Simulation summary

compound & symmetry & case & theory & remark & result \\
\hline
a-InGaZnO (In:Ga:Zn = 1:2:1) with one O atom replaced by N & - & on O site, pre-defect bond distances to Ga/In/In = 1.86/2.06/2.16 Å & DD-PBE0 & a learned potential made the glass; not checked against measurements, and a related check on crystals missed; a single hole may be bound too weakly; one site in one model; may include the glass's own relaxation & (0/+) donor level below the conduction band 1.57 eV; (−/0) acceptor level below the conduction band 1.13 eV; (0/+) donor level above the valence band 2.20 eV; (−/0) acceptor level above the valence band 2.63 eV \\
Sc-doped anatase TiO2 with 2 Sc on the Ti sublattice and 2 H at interstitial sites per 8 f.u. & - & most stable ordering identified (P-1), optimized at zero stress, undistorted anatase axes labeled so that a ≤ b, single-domain state at 0 K and fixed strain & DFT-PBEsol & the same calculation in r2SCAN+rVV10 missed its lab check & average static permittivity ⟨ε_s⟩ 39.7; static κ along the a axis 50.9; static permittivity ε_b 49.0; c-axis static κ 19.2 \\
reaction N(CH3)2* + NH3* → HN(CH3)2* + NH2* on Mo/N-terminated β-Mo2N(001) & - & - & harmonic transition-state theory on r2SCAN+rVV10//rev-vdW-DF2 & the same calculation in rev-vdW-DF2 missed its lab check on barriers & log10 of the backward rate constant in site⁻¹ s⁻¹ at 300 °C and unit coverages 11.4 \\
non-crystalline InGaZnO4 & - & Ga atom (bonded to 4 O; to 5 O without the defect; 2.88 Å from the defect) at interstitial H (charge -1; as a hydroxyl; nearest metals Zn at 2.2 Å, Zn at 2.4 Å, In at 2.8 Å, Ga at 2.9 Å and Zn at 3.1 Å) & DFT (r2SCAN) & such values missed their lab check; a learned potential made the glass; metals trap two of the electrons, and in HSE06 such forms are almost never as stable as charge +1; includes a lasting rearrangement of the glass & gallium-71 quadrupolar coupling C_Q 5.6 MHz; quadrupolar asymmetry parameter η_Q 0.78 \\
monoclinic HfO2 & P21/c & In on Hf's site next to N on O's site, charge +3, at a 3-fold site of O, C1 symmetry, atom: the defect's N, with 2 O and 2 Hf as neighbours & DFT (r2SCAN) & - & largest principal self-force constant with all other atoms frozen 42.3 eV/Å²; intermediate principal value of the onsite force-constant tensor Φ_ii (all other atoms clamped) 28.5 eV/Å²; on-site force constant along the softest direction (all other atoms fixed) 5.14 eV/Å² \\
amorphous Si3N4 with 4.3 NH2 and 4.3 NH per nm² & - & C atom (in C2H4O; bonded to 3 H and C) of reacted MeCHO (inserted into a surface Si-N bond), coverage 0.86 per nm² & r2SCAN ΔSCF on r2SCAN+rVV10 geometries & not checked against measurements; one small patch, and a learned potential made the glass; the surface is metastable, as it has a lower form; other products may be lower & core-level C 1s binding-energy shift (relative to C bonded to 3 H and C in gaseous MeCHO) -2.25 eV; initial-state part of the C 1s shift (relative to C bonded to 3 H and C in gaseous MeCHO) -1.02 eV; final-state (screening) part of the C 1s shift (relative to C bonded to 3 H and C in gaseous MeCHO) -1.23 eV \\
GaN(0001) slab in which three of every four top gallium atoms carry OH and the fourth carries H2O & - & aniline adsorbed, lateral cell area: 1.05 nm² & HSE06-D3(BJ)//r2SCAN+rVV10 & not checked against measurements; the polar slab has an unscreened field; the slab has a lower form & adsorption energy of the intact molecule, negative when bound -0.77 eV \\
[Co(H2O)6]²⁺ + SO3²⁻ = [Co(SO3)(H2O)5] + H2O (aqueous) & - & ligand, in any protonation state: sulfite & LC-ωPBE-D3(BJ)/SMD//B3LYP-D4 with no outer waters & the same calculation in ωB97M-V/SMD missed its lab check; the method's mean absolute error on like measurements is 8.8 log units & log10 of the stability constant at 25 °C 15.4 \\
bare TiN(100) slab & - & reaction [C4H9S]* + MoCp2H2 → H* + [C4H9S]MoH(C5H5)2 (MoCp2H2 = bis(cyclopentadienyl)dihydridomolybdenum) at a full inhibitor layer of butanethiol (bound by BuSH → C4H9S* + ½ H2; 5.6 per nm²), less one molecule per cell,, supercell area 1.78 nm², p_gas = 10 Pa & transition-state theory on rev-vdW-DF2//r2SCAN+rVV10 & not checked against measurements; other bonds change too; the reference layer relaxed to a lower form; with estimated vibrations & Arrhenius activation energy of the gaseous product's desorption step, 250 °C 0.74 eV; log10 of the rate coefficient for desorption of the gaseous product in s⁻¹ at 250 °C 12.4 \\
SiO2 on 4H-SiC(1-100) & - & Si atom (bonded to 4 O at 1.60 to 1.64 Å; 4.0 Å into the amorphous SiO2 from the interface) in a stack & hybrid DFT (HSE06) & one small model of the interface & q_IAO(Si) in the ground state 1.85 e \\
gas-phase silylation Ru(EtCp)2 + SiH4 → Ru(EtCp)(SiH3) + EtCpH & - & EtCpH: 1-ethylcyclopentadiene & transition-state theory with Eckart tunneling on PW6B95-D3(BJ)//ωB97X-D3(BJ) & not checked against measurements; in ωB97M-V at 300 °C it's limited by the products' separation, so only an upper bound & common logarithm of the high-pressure limiting rate coefficient in cm³ molecule⁻¹ s⁻¹ at 100 °C -47.9; common logarithm of the high-pressure limiting rate coefficient in cm³ molecule⁻¹ s⁻¹ at 200 °C -38.9; common logarithm of the high-pressure limiting rate coefficient in cm³ molecule⁻¹ s⁻¹ at 300 °C -33.1; common logarithm of the high-pressure limiting rate coefficient in cm³ molecule⁻¹ s⁻¹ at 400 °C -29.0 \\
the gas-phase reaction SnMe4 + NH3 → SnMe3(NH2) + CH4 & - & - & transition-state theory on CCSD(T)//PBE0-D3(BJ) & not checked against measurements; the barrier from the reactants' complex may be much higher & log10 of the effective first-order rate constant in s⁻¹ for 100 Pa of coreactant at 200 °C -16.5; log10 of the effective first-order rate constant in s⁻¹ for 100 Pa of coreactant at 300 °C -13.0; log10 of the effective first-order rate constant in s⁻¹ for 100 Pa of coreactant at 400 °C -10.5 \\
wurtzite AlN with B on 8.33% of the cation sites & - & (0001) film at -3% biaxial strain, one quasi-random Al44B4N48 cell & DFT-PBEsol & not checked against measurements & unit-cell dimension a 2.977 Å; c lattice parameter 4.999 Å \\
the aqueous cleavage of the Si-O bond of Si(OH)3-OHf(OH)3 (a cluster model of a silicate of Hf) by acid hydrolysis with H3O⁺ & - & 3 further explicit waters, etchant at 1 mol/L, associative path & B3LYP-D4/C-PCM & this method missed its lab check; the metal has fewer neighbors than in many solids, so may react far more easily than its film; the metal may hold too few waters; forms with a further bridge, which can be much lower, were left out & Gibbs free energy increase at 25 °C between the two points that define the ωB97M-V barrier 87.4 kJ mol⁻¹ \\
Ruddlesden-Popper Sr3Ti2O7 & - & (001) film at 0% biaxial strain, space group I4/mmm, the ideal Ruddlesden-Popper cell's axes a ≤ b & DFT-PBEsol & not checked against measurements & length of lattice vector a 3.886 Å; lattice constant b 3.886 Å; unit cell parameter c 20.222 Å; cell volume divided by the number of formula units 152.72 Å^3; average cation–anion–cation bond angle between linked octahedra 178.5 ° \\
Co_i in amorphous HfO2 & - & charge 0 e, most stable site in each amorphous cell, cell-averaged & DFT (r2SCAN) & a learned potential made the glass & Co Bader charge 0.41 e; net spin moment 1 μB \\